Simulation summary

formula; space group; expt.; functional; heat of formation [eV atom⁻¹]
Na₂SnO₃; No. 15; Na2SnO3 (phase not stated): formation enthalpy -1154 kJ/mol; MACE-MPA-0 (machine-learned potential); -1.87